Computed values

Calculations on a C_i center in Ti8GaC4 (#87) with r2SCAN yield a C binding energy (one added atom) of 0.97 eV, a volume occupied by a single inserted C atom of 3.5 Å3 and a Δμ_tot of the cell upon incorporation of a single C atom of 0.00 μB.

Calculations on a C_i center in Pd8Cu2In (#12) with r2SCAN yield a C binding energy (one added atom) of -0.99 eV, a volume occupied by a single inserted C atom of 9.0 Å3 and a Δμ_tot of the cell upon incorporation of a single C atom of 0.00 μB.

With r2SCAN+rVV10, we obtain for interstitial C in Hg3BeSe4 (I-42m) a C binding energy (one added atom) of -4.34 eV, a volume occupied by a single inserted C atom of 6.5 Å3 and a Δμ_tot of the cell upon incorporation of a single C atom of 0.00 μB.

Calculations on a C_i center in ordered TiGe0.75Si0.25 (#11) with r2SCAN yield a C binding energy (one added atom) of -1.51 eV, a volume occupied by a single inserted C atom of 6.7 Å3 and a Δμ_tot of the cell upon incorporation of a single C atom of 0.00 μB.